## a-InGaZnO4 model prepared by cooling at 270 K/ps, Zn atom (bonded to 4 O; 2.70 Å from the defect) at interstitial H (charge -1; as a hydroxyl; nearest metals Ga at 2.2 Å, Ga at 2.3 Å, Ga at 2.6 Å, Zn at 2.7 Å and Ga at 2.8 Å)
r2SCAN results
remark: such values missed their lab check; a learned potential made the glass; metals trap two of the electrons, and in HSE06 such forms are almost never as stable as charge +1; includes a lasting rearrangement of the glass
zinc-67 quadrupolar coupling C_Q: -30.0 MHz
asymmetry ηQ of the quadrupole coupling tensor: 0.54

## (101)-oriented α-cristobalite SiO2 with a single-silanol surface concentration of 4.9 × 10¹⁴ cm⁻², O atom (in C4H9AlO; bonded to C and Al; accepting an H bond from O) of the adsorbed product of the step O-AlMe(OiPr)* + H → O-Al(OiPr)(CH2)* + H2 (earlier: AlMe2(OiPr) monomer binds at O-H and loses Me as CH4), coverage 0.61 × 10¹⁴ cm⁻²
r2SCAN+rVV10 results
remark: the product may have lower forms
interatomic distance between bonded O and C atoms: 1.43 Å
interatomic distance between bonded O and Al atoms: 1.73 Å
d(H···A) of the H-bond accepted from O: 1.59 Å
height h above the top non-H atom of the adsorbate-free slab: 1.2 Å